First-principles data

[rev-vdW-DF2 on r²SCAN+rVV10 geometries] one N2 molecule on free-standing pristine graphene (remark: r2SCAN+rVV10 missed its lab check on the few such cases measured; bonds of the sheet break open; one such state, which may not be the lowest): energy relative to the free gas when chemisorbed = 6.17 eV
[HSE06 ΔSCF on r²SCAN geometries] monoclinic HfO2, Sn-on-Hf substitution adjacent to a Li interstitial defect, charge -1, atom: Sn with 7 O at 2.07 to 2.66 Å and 1 Li at 2.65 Å, part of the defect (remark: such values missed their lab check, which had only other elements): Sn 3d core-level shift with respect to Sn_Hf in the 0 charge state = -2.23 eV
[DD-RSH-CAM] ordered Mg0.5Zn0.5Se [P-4m2, No. 115], Pt-on-Zn substitution, ordered phase of the alloy (remark: spin-orbit coupling matters here, and is left out; less sure for a partly filled d or f shell): donor level (0/+1) above Ev = 0.98 eV, donor level (0/+1) below Ec = 2.77 eV, acceptor level (-1/0) above Ev = 2.25 eV, acceptor level (-1/0) below Ec = 1.50 eV, double acceptor level (-2/-1) above Ev = 3.15 eV, double acceptor level (-2/-1) below Ec = 0.61 eV
[r²SCAN+rVV10 on rescaled rev-vdW-DF2 geometries] In substituted for a single top-layer N atom at the (100) face of TiN, In does not stay on-site when relaxed (remark: the same calculation in rev-vdW-DF2 missed its lab check on pure metals; run without spin, though it may be magnetic; reference state: run without spin, though it may be magnetic): ΔE_seg (this site minus the equivalent site at 4.3 Å depth) = -8.57 eV
[r²SCAN+rVV10] amorphous GeSe2, reaction Ge-Se + H2S → Ge-SH + H-Se of one molecule with one Ge-Se bond, at one 2.39 Å bond picked as typical, with the attacked Ge bonded to 4 Se, and the leaving Se to 1 Se and 1 Ge at an angle of 102° to the bond (remark: not checked against measurements; a learned potential made the glass; includes a lasting rearrangement of the glass): E(pre-reaction complex) − E(empty glass) − E(free molecule) = 0.74 eV
[HSE06-D3(BJ)//r²SCAN+rVV10 with a ωB97M-V cluster correction] amorphous SiO2 with 4.1 F per nm², etch step (*O)3SiF + H2O(g) → (*O)2SiF(OH) + *OH (H2O breaking the Si-O back bond), at the Si that starts bonded to F at 1.56, O at 1.61, O at 1.62 and O at 1.64 Å, whose 1.62 Å bond breaks, 1.45 nm² cell (remark: r2SCAN+rVV10 missed its lab check on barriers; one patch of a glass that a learned potential made; one site of one small amorphous model; the surface is metastable, as it has a lower form): energy barrier from the adsorbed reactants to the transition state = 1.24 eV, transition state energy ETS referenced to the free reactants = 0.99 eV, reverse activation barrier = 2.01 eV, effective activation energy Ea,eff (greatest rise from any state to any later state) = 1.24 eV
[r²SCAN ΔSCF on HSE06 geometries] orthorhombic HfO2(100) on amorphous SiO2, Si atom (bonded to 4 O at 1.60 to 1.65 Å; 3.1 Å from the defect's centre; 1.7 Å into the amorphous SiO2 from the interface) at interstitial H (charge -1; 1.1 Å into the orthorhombic HfO2 from the interface) in a stack (remark: atoms' shifts narrowly missed their lab check; one small model of the interface; the frozen core made Si's shifts 12% too large in test molecules): Si 2p binding energy shift relative to the average inside the defect-free amorphous SiO2 = -1.10 eV
[DFT (r2SCAN)] amorphous In-Ga-Zn-O (In:Ga:Zn = 2:1:1), O atom (bonded to 2 In, 1 Ga and 1 Zn; 3.25 Å from the defect) at an O vacancy (charge 0; the missing O was bonded to 1 In, 2 Ga and 1 Zn; nearest metals Ga at 1.6 Å, Ga at 1.6 Å, In at 2.2 Å, Zn at 2.4 Å and In at 3.7 Å) (remark: such values missed their lab check; a learned potential made the glass): NQCC C_Q for ¹⁷O = -1.94 MHz, electric field gradient asymmetry parameter = 0.41
[r²SCAN+rVV10 with HSE06 band edges + a polaron self-interaction correction] cadmoselite (CdSe), Au-on-Cd substitution, Δμi = 0 for all elements, relative to the elemental phases (remark: not checked against measurements): formation energy (EF = Eg/2) = 2.51 eV, lowest-formation-energy charge state at midgap = 0.00 e
[hybrid DFT (HSE06)] cubic In2O3, Ge-on-In substitution adjacent to a Zn-on-In substitution, charge +1, spin 1/2, on the In site with 6 O at a mean 2.18 Å and the In site with 6 O at a mean 2.19 Å, about C1 symmetry, nucleus: In with 6 O at 2.11 to 2.27 Å, 2.27 Å from the atom with the most spin (remark: a lower, rearranged state exists; the isotropic part lacks core polarization): ¹¹⁵In isotropic hyperfine constant = -84.3 MHz, b(¹¹⁵In) (A∥ = a + 2b) = -1.48 MHz
[HSE06 on r²SCAN geometries] amorphous In-Ga-Zn-O (In:Ga:Zn = 2:1:3), O atom (bonded to 2 In, 1 Ga and 1 Zn; 3.06 Å from the defect) at an O vacancy (charge 0; the missing O was bonded to 2 In and 1 Zn; nearest metals In at 2.0 Å, Zn at 2.3 Å, In at 2.6 Å, Zn at 2.6 Å and In at 3.0 Å) (remark: such values missed their lab check; a learned potential made the glass; it may ionize in a larger cell): NQCC C_Q for ¹⁷O = 2.42 MHz
[HSE06 ΔSCF] amorphous Al2O3 on an amorphous InGa3Zn2O8 substrate, In atom (bonded to 6 O at 2.06 to 2.41 Å; 2.3 Å from the defect's centre; 5.4 Å into the amorphous InGa3Zn2O8 from the other interface) at an O vacancy (charge 0; 6.5 Å into the amorphous InGa3Zn2O8 from the interface) in a stack (remark: atoms' shifts narrowly missed their lab check; one small model of the interface): In 3d binding energy shift relative to the average inside the defect-free amorphous InGa3Zn2O8 = 0.19 eV
[r²SCAN-D4/SMD//B3LYP-D4] H2O2-mediated Sn–O bond scission in the SnO2 model cluster Sn(OH)2F-OSn(OH)3 in water without cleavage of the etchant's O–O bond, alternative path (not the lowest found) with the incoming ligand adding to the metal first, 3 extra explicit waters, 1 M etchant (remark: this method missed its lab check; the metal has fewer neighbors than in many solids, so may react far more easily than its film; the metal may hold too few waters; ωB97M-V's barriers on metals are below measured ones; forms with a further bridge, which can be much lower, were left out): Gibbs energy of activation at 25 °C taken as the largest increase from the reactants or any preceding minimum = 55.3 kJ mol⁻¹
[transition-state theory on rev-vdW-DF2//r²SCAN+rVV10] hydroxylated wurtzite ZnO(0001) with 5.6 bridging OH/nm², reaction O-In(acac)2* + H2O → O-In(OH)(acac)* + Hacac (co-reactant's ligand exchange; following O-H* + In(acac)3 → O-In(acac)2* + Hacac; the grafted In is bonded to one O and one OH of the surface), A = 1.08 nm² per surface cell (remark: r2SCAN+rVV10 missed its lab check on barriers; a lower path may exist; the polar slab has an unscreened field; the products lie above the transition state): log10[k(400 °C)/s⁻¹], starting from an intermediate = 7.0
[HSE06-D3(BJ)//r²SCAN+rVV10 with a ωB97M-V cluster correction] Si(110) with all other surface sites terminated by H, reaction Si(SiH3)4(g) → Si(SiH3)3* + SiH3* (dissociative adsorption) at two bonded surface atoms (bare Si and bare Si), in-plane supercell area of 1.25 nm² (remark: not checked against measurements): reactant adsorption energy (negative if bound) = -0.83 eV, E_rxn of the product vs. separated reactants = -2.55 eV
[r²SCAN+rVV10] GeO2(110) (rutile, initially clean) + 8.4 HBr(ads) per nm², removal of one surface atom as H2O(g), surface area of 1.07 nm² per cell (remark: not checked against measurements; a rebuilt layer, which a real surface needn't reach; an upper bound; sensitive to the slab's thickness): removal energy at the easiest site found, with any ligands taken from the surface = 1.30 eV
[PBEsol ΔSCF on r²SCAN+rVV10 geometries] a-InGaZnO4 functionalized with OH at 6.9 groups/nm², F atom (bonded to C; one of 6 alike) of intact adsorbed hexafluoroacetylacetone (enol), coverage 0.86 × 10¹⁴ cm⁻² (remark: not checked against measurements; one small patch, and a learned potential made the glass; the surface is metastable, as it has a lower form; at best metastable, as a reacted form is lower; a bond of the surface opens): F 1s chemical shift relative to F bonded to C in gas-phase Hhfac, mean over 6 alike atoms = -1.40 eV
[DFT-PBEsol] interfacial diffusion of Ta along the Ti-terminated Ir(111)–TiN(111) coincidence boundary, 16:13 supercell match, relative rotation 13.9°, with the strain (0.8% and 0.8%) applied to TiN (remark: the same calculation in r2SCAN missed its lab check; an idealized interface; metastable, as the host can rebuild around the defect): relative stability of the Ta_Ir–V_Ir pair (energy above the most stable Ta state there) = 1.22 eV
[r²SCAN+rVV10 on r²SCAN geometries] Mo [Im-3m], cleavage through a sheet of Y on Mo sites in the (100) plane, 2.52 Y per nm² or 1 per 4 primitive cells of the plane, neutral cell, cut between atomic planes 1.58 Å apart (remark: not checked against measurements; r2SCAN probably overstates the clean faces' magnetism): relaxed cleavage energy (sum over both faces) = 6.05 J/m2
[harmonic transition-state theory on rev-vdW-DF2] loss of one H atom from adsorbed RhH(PF3)4 to the Rh(111) surface, leaving Rh(PF3)4* and H*, at a PF3 precoverage of 1.9 per nm², in-plane cell area 1.57 nm² (remark: this method missed its lab check on clean surfaces' barriers; may be too fast, as any rise to the separated fragments isn't counted): decadic logarithm of the forward rate coefficient in s⁻¹ at 200 °C = 12.1, decadic logarithm of the forward rate coefficient in s⁻¹ at 300 °C = 12.3, decadic logarithm of the forward rate coefficient in s⁻¹ at 400 °C = 12.4, log10 γ (reaction probability per gas-phase collision with the surface, no blocking by the layer, 300 °C) = 0.0
[hybrid DFT (HSE06)] dangling bond on Si bonded to two C and one O, near the interface between SiO2 and the underlying 3C-SiC(001), 0.7 Å into the 3C-SiC from interface 1 (remark: one site in one model; one charge is only metastable; this method failed its lab check): transition level above valence band of 3C-SiC (0/-1) = 2.89 eV, transition level below conduction band of 3C-SiC (0/-1) = -0.67 eV, (0/-1) charge transition level above the a-SiO2 VBM = 5.02 eV, trap depth below the conduction band of amorphous SiO2, 0/-1 transition = 2.45 eV
[PBE0-D3(BJ)/SMD//B3LYP-D4] aqueous Ge–S oxidation reaction between H2O2 and the GeH2(OH)–SGeH3 molecular cluster model of GeS2, explicit solvation by 3 extra waters, 1 molar etchant, oxidation in more than one elementary step (remark: this method missed its lab check; B3LYP-D4 and ωB97M-V disagree, so the saddle may be misplaced): base-10 logarithm of the per-bond Eyring rate in s⁻¹ at 25 °C and an etchant concentration of 1 mol L⁻¹ = -10.0
[ωB97X-D3(BJ)] transition state of the gas-phase abstraction Rh(EtCp)(cod) + CH3 → Rh(cyclo[CH2CH2CHCHCH2CHCHCH])(EtCp) + CH4, doublet path; cod: 1,5-cyclooctadiene: absolute value of the imaginary frequency = 1556 cm-1, sum of Hirshfeld atomic charges Σq over the fragment from reactant 1 = 0.04 e, spin density summed over the first reactant's atoms = 0.45
[DFT-PBEsol] NH2/NH-terminated β-Si3N4(0001) (6.0 NH2 nm⁻², 6.0 NH nm⁻²), band of the scissor of NH2 bonded to Si (4 modes per cell) at the reacting site after the step N-H* + HfI4 → N-HfI3* + HI, in-plane cell area of 1.5 nm² (remark: not checked against measurements; the product may have lower forms; rough, from few k-points): IR intensity per cell summed over both in-plane directions = 140 km/mol
[LAK with a full core hole on r²SCAN geometries] amorphous In-Ga-Zn-O (In:Ga:Zn = 2:3:1), O atom (neighbours Ga at 1.88 Å (which has 4 O), Ga at 1.93 Å (5 O), Zn at 2.17 Å (5 O), In at 2.29 Å (6 O)), sample 5, generated by quenching, no defect introduced, smeared by 1 eV, energy axis anchored to the peak position measured for ZnO (remark: not checked against measurements; a learned potential made the glass): O K-edge XANES peak height (absolute cross section, peak 1 of 3) = 0.96 Mb, cross section at the 2nd of 3 maxima in the O K-edge NEXAFS = 0.87 Mb, σ_peak (O K-edge XAS, peak 3 of 3) = 0.38 Mb
[hybrid DFT (HSE06)] alpha-Al2O3 [R-3c], C on O's site next to Zn on Al's site, charge 0, spin 1/2, about C1 symmetry, nucleus: Al with 5 O at 1.87 to 1.98 Å and 1 C at 1.94 Å, 1.94 Å from the atom with the most spin (remark: this charge is never the stable one): quadrupole coupling constant CQ(²⁷Al) = -12.3 MHz, asymmetry parameter η = 0.24, atomic spin population (Voronoi partitioning) = 0.000 electrons, s-projected spin magnetization within the atom's PAW sphere = -0.004 electrons, p-projected spin magnetization within the atom's PAW sphere = -0.005 electrons, integrated d spin density inside the atomic PAW sphere = 0.002 electrons
[DFT (r2SCAN)] amorphous In-Zn oxide (In:Zn = 1:5), Zn atom (bonded to 4 O; 2.50 Å from the defect) at an O vacancy holding two H (charge +2; as one H on metal and a hydroxyl; the missing O was bonded to 2 In and 2 Zn; nearest metals Zn at 1.8 Å, In at 2.4 Å, In at 2.4 Å, Zn at 2.8 Å and Zn at 3.6 Å) (remark: such values missed their lab check; a learned potential made the glass; the sign means little, as η is near 1): ⁶⁷Zn C_Q = -20.1 MHz, electric field gradient asymmetry parameter = 0.94
[TASK] carbon substituting for oxygen near the interface of amorphous SiO2 on amorphous InGaZnO4, 2.5 Å into the a-InGaZnO4 from interface 2 (remark: one site in one model; a metastable level in HSE06; the glass itself may hold the carrier; includes a wider rearrangement of the stack; its depth differs with its charge; the same calculation in HSE06 missed its lab check): (+1/0) charge transition level above the a-InGaZnO4 VBM = 0.57 eV, (0/-1) charge transition level above the a-InGaZnO4 VBM = 1.58 eV, (-1/-2) charge transition level above the a-InGaZnO4 VBM = 0.95 eV
[DFT (r2SCAN)] beta-Ga2O3 [C2/m, No. 12], Ca-on-Ga substitution adjacent to a Hf-on-Ga substitution, charge 0, on the Ga site with 6 O at 1.94 to 2.07 Å, atom: Hf with 6 O at 1.96 to 2.16 Å, part of the defect: ground-state Bader charge of Hf = 2.63 e
[rev-vdW-DF2] Ni substituting for Mo adjacent to V_S in free-standing monolayer 2H-MoS2 (remark: not checked against measurements): formation energy when neutral (from fcc Ni, bcc Mo and α-S) = 5.49 eV
[ωB97M-V/SMD//B3LYP-D4 with no outer waters] aqueous conversion of [Ta(C5H9NO2)(OH)5] (octahedral, singlet, ligand bound by 1 carboxyl O, protonated at amine N) to [Ta(C5H8NO2)(OH)4] (octahedral, singlet, ligand bound by 1 amine N and 1 carboxyl O), balanced by liquid water; ligand, in any protonation state: L-prolinate (remark: not checked against measurements): ΔG° at 25 °C = -18.1 kJ mol⁻¹
[DD-PBE0 on HSE06 geometries] GaN, Cd-on-Ga substitution, charge 0, spin 1/2, about Cs symmetry, nucleus: Ga with 4 N at 1.91 to 1.95 Å, 4.77 Å from the atom with the most spin, mean of 2 alike (remark: the isotropic part lacks core polarization): gallium-69 contact hyperfine constant = -13.8 MHz, anisotropic part (A∥ − a_iso)/2 of the ⁶⁹Ga hyperfine interaction = 0.92 MHz